DFT results

Formula  Symmetry  System  Functional  Remark  (0/1+) donor level above the valence band [eV]  Donor ionization energy (0/1+) [eV]
Ba$_{3}$Sr$_{4}$O$_{7}$  #71  Er-on-Sr substitution, 4i position, fractional coordinates 0, 0, 0.43  r2SCAN with HSE06 band edges  4f levels left out  3.85  0.00